Computed values

BEEF-vdW predicts that Zr4Co3Rh3Ni6 (Fmmm) (remark: doubtful: it includes the strain energy of another functional's geometry) has a mixing enthalpy with respect to Pmmm Zr2Rh3Ni3 and Pmmm Zr2Co3Ni3 of 8.569 meV atom⁻¹.